## Sc₄AgCu₂Zn (space group R-3m)
DFT-LDA results
density of states within about 0.2 eV of the Fermi level: 0.760 states/eV per atom

## alpha-Ti (space group P6₃/mmc), [0001], [11-20] shear strain component = +6.75%
HSE06 hybrid DFT results
mean Fermi velocity: 4.514 10⁵ m/s

## YScTl₂Te₄ (space group P2/m)
HSE06 hybrid DFT results
elastic Debye temperature: 182.8 K

## SnTe₂ (space group Pa-3), (111)-plane biaxial strain: +3%
HSE06 hybrid DFT results
volume: 36.9 Å³ per atom